Computed values

Cu$_3$GaO$_6$ (Ia$\bar{3}$)
functional: DFT (r2SCAN)
density: 6.03 g/cm³
energy above competing phases: 107 meV/atom
cohesive energy: 4.04 eV/atom

TiTaCr (Cmcm)
functional: DFT (r2SCAN)
volume: 15.7 Å³/atom